{"formula": "Cd4BeS5", "sg": "I-4", "xc": "HSE06", "total magnetic moment per atom [μB per atom]": 0.00}
{"formula": "Ce3Pt8Au", "sg": "R3m", "xc": "r²SCAN", "remark": "the magnetic order is undecided", "total magnetic moment per atom [μB per atom]": 0.23}
{"formula": "Ba3AlO5", "sg": "I4/mcm", "xc": "r²SCAN", "total magnetic moment per atom [μB per atom]": 0.11}
{"formula": "TaAlGe", "sg": "Fdd2", "xc": "r²SCAN", "total magnetic moment per atom [μB per atom]": 0.00}